First-principles data

HSE06 (partly with r2SCAN force constants) + T-matrix and Boltzmann transport predicts that a substitutional fluorine impurity at the nitrogen site in α-GaN (defect charge +2, conc. 1E20 cm-3, w/o free-carrier scattering, directional avg.) (remark: the same calculation in r2SCAN missed its lab check on dopants that give free carriers) has a lattice thermal conductivity at 300 K (with only the defect's mass change) of 238 W/(m K).